{"formula": "Tl2CdZrSe4", "sg": "I-42m", "xc": "r2SCAN+rVV10", "incompressibility [GPa]": 31}